Computed values

At the DFT (PBEsol) level, ZnLiNaTe₂ (space group I4̄m2) (remark: doubtful) shows a harmonic average of the effective mass of holes over crystal directions of 0.507 m0. At the evGW0@r2SCAN level, Hf₄Se₂TeS₅ (space group Cm) shows a calculated E_g of 1.33 eV. At the DFT-LDA level, Al₂Cu₂Co (space group I4/mmm) shows a DOS near E_F (about ±0.2 eV) of 0.966 states/eV per atom, a spin polarisation near the Fermi level of -59.73 % and a max. atomic spin moment m_s of 1.366 μB. According to DFT (r2SCAN), TaV3Ir2Co4 (space group Pmc21) has a ρ_calc of 12.66 g/cm³, an average nearest-neighbour interatomic distance of 2.379 angstrom, a cell length a of 5.701 angstrom, a b-axis lattice constant of 6.636 angstrom and a unit cell dimension c of 6.615 angstrom.